## Li2Mg4CoAu (R-3m), -1.2% uniaxial deformation along [0001]
DFT-PBEsol results
volume: 16.2 Å³ per atom